Formula, Symmetry, Functional, Remark, Formation energy referenced to the Fm-3m phases of MgK2ZnF6 and MgK2ZnH6 [meV/atom]
tetragonal ZnK2MgH2F4, "I4/mmm, tetragonal", B3LYP, doubtful: the cell and its end members may not have kept one structure, -54.02
tetragonal ZnK2MgH4F2, "I4/mmm, tetragonal", RPA@r2SCAN, doubtful: the cell and its end members may not have kept one structure, 3.308